First-principles data

r2SCAN gives BaCa₂PAs (space group P4mm, tetragonal) (remark: doubtful) a harmonic mean of the directional hole effective masses of 1.588 m₀.
SevenNet-0 (machine-learned potential) gives ScYAlInO6 (space group R3) (remark: without LO-TO splitting) a top zone-centre optical mode of 615 1/cm.
PET-OMat-S (machine-learned potential) predicts that AuInSn (space group F4̄3m, cubic) has a bulk modulus B0 of 51 GPa.
PET-OMat-S (machine-learned potential) gives YCrO3 (space group Pnma) (remark: not the ground state) a volume of 11.4 Å^3/atom.
PBE+D3 gives In₃GaTe₄ (space group P3m1, trigonal) ((0001) in-plane biaxial strain of -1%) a ΔE vs. the undeformed cell of 1.256 meV per atom and a direction-averaged in-plane stress σip (positive for tension) of -0.584 GPa.
PBEsol gives Ge2SiN4 (space group I-42d) (+1% biaxial strain in the (001) plane) a ΔE vs. the undeformed cell of 1.872 meV per atom and a direction-averaged in-plane stress σip (positive for tension) of 2.892 GPa.
r2SCAN gives BaCaHf₂O₆ (space group Amm2, orthorhombic) a wavenumber of the lowest-lying optical phonon at the Brillouin zone centre (negative if imaginary) of -85.34 1/cm, an average high-frequency dielectric constant of 4.148 and a mean long-wavelength refractive index of 2.037.
PBE predicts that CoPb₃Sb (space group P4₂/mnm, tetragonal) has a net magnetic moment μ of 0.00 Bohr magnetons per atom.
MACE-MPA-0 (machine-learned potential) gives NaLiTa₂O₆ (space group R32, rhombohedral) an elastic stiffness constant C44 of 80.18 GPa, a Poisson's ratio (Voigt–Reuss–Hill average) of 0.246, a speed of sound (longitudinal, polycrystalline) of 6.049 km/s, a vt (polycrystal) of 3.510 km/s and a Debye temperature ΘD from the average sound velocity of 511.8 K.
PBEsol predicts that HfSi₅N₈ (space group R3̄m, rhombohedral) (lattice fixed to that of GeSi₅N₈) has a wavenumber of the lowest-lying optical phonon at the Brillouin zone centre (negative if imaginary) of 98.22 1/cm, an average high-frequency dielectric constant of 6.197 and a mean long-wavelength refractive index of 2.489.
PBEsol gives PbSn₄S₅ (space group I4/mmm, tetragonal) (uniaxial strain ∥ [001]: +2%) a ⟨ε⊥⟩ of -0.190 %.
GLLB-SC predicts that CdZnSi₂O₆ (space group R3, rhombohedral) ((0001) plane strained biaxially by +4.5%, remaining dimensions unchanged) (remark: doubtful) has a harmonic mean of the directional hole effective masses of 5.027 m₀.
PBE gives Ga3AlN2As2 (space group P3m1) (at 7.5 GPa) a ΔV/V0 of -7.192 %.
PBE+D3(BJ) predicts that MoWS₃Se (space group P3m1, trigonal) has a mass density of 7.027 g/cc, a mean nearest-neighbour distance of 2.425 Å, an a of 3.181 Å, a c of 12.27 Å and a mean distance d_avg of the 6 nearest atoms from the W site of 2.413 Å.
rev-vdW-DF2 predicts that PbS (lead sulphide) (space group P6₃mc, hexagonal) has a formation enthalpy of -0.60 eV atom⁻¹. When PbS (Fm-3m) is measured, the formation enthalpy is -100.4 kJ/mol, or -0.5203 eV/atom (298 K).
PBE gives RuCo₃Si₄ (space group R3, rhombohedral) ((101̄0) in-plane biaxial strain of +4.5%) a net magnetic moment μ of 0.13 Bohr magnetons per atom.
PBE predicts that Zr₃Sn (space group Fm3̄m, cubic) (+4.5% strain along [111], no Poisson relaxation) has an electronic density of states near the Fermi level (within about 0.2 eV) of 1.532 states/eV per atom, a mean Fermi speed of 2.067 10⁵ m/s, a ΔE vs. the undeformed cell of 20.61 meV per atom and a stress along the uniaxial loading direction (positive for tension) of 6.101 GPa.
vdW-DF gives ZrSnS₂Se₂ (space group P3̄m1, trigonal) (lattice fixed to that of ZrTiS₂Se₂) an electronic density of states near the Fermi level (within about 0.2 eV) of 0.054 states/eV per atom.
HSE06@PBE predicts that Ag₂PbGeTe₄ (space group Ama2, orthorhombic) ((001) in-plane biaxial strain of -1.6%) has a calculated energy gap of 0.93 eV.
MACE-MPA-0 (machine-learned potential) gives GaB₂N₂P (space group P3m1, trigonal) a wavenumber of the lowest-lying optical phonon at the Brillouin zone centre (negative if imaginary) of 147.2 1/cm.
PBEsol gives Nb₃MoO₆ (space group R3, rhombohedral) ((0001) in-plane biaxial strain of +1%) an electronic density of states near the Fermi level (within about 0.2 eV) of 0.677 states/eV per atom, a ΔE vs. the undeformed cell of 2.086 meV per atom and a direction-averaged in-plane stress σip (positive for tension) of 3.083 GPa.
PBEsol gives hcp barium metal a calculated energy gap of 0.00 eV. When Ba (bcc, Im-3m) is measured, the band gap is 0 eV (a metal, no gap).
PBE predicts that LaLuAl2O6 (space group I-42m) (+2.4% uniaxial strain along [001]) has a ⟨ε⊥⟩ of -0.786 %.
r2SCAN+rVV10 predicts that Mo₄Se₃Te₅ (space group Pm, monoclinic) (under an applied pressure of 8 GPa) (remark: doubtful: the average over energy may be far from the value at the Fermi level itself, and can even change the other way) has an electronic density of states near the Fermi level (within about 0.4 eV) of 0.298 states/eV per atom.